| Compound | Case | Theory | Remark | ΔBE(O 1s) relative to the O mean in the defect-free film [eV] |
|---|---|---|---|---|
| a-InGaZnO (In:Ga:Zn = 3:1:2) | O atom (of a hydroxyl; neighbours Ga at 1.91 Å (which has 5 O), Zn at 2.02 Å (4 O); H at 0.989 Å; 0.99 Å from the defect) at interstitial H (charge -1; as a hydroxyl; nearest metals Zn at 2.3 Å, Ga at 2.4 Å, Zn at 2.7 Å, In at 2.8 Å and Ga at 2.8 Å) | r2SCAN ΔSCF | a learned potential made the glass; it may ionize in a larger cell; metals trap two of the electrons, and in HSE06 such forms are almost never as stable as charge +1; includes a lasting rearrangement of the glass; without the cell's charged background, about 0.2 eV higher per unit of positive charge | 1.20 |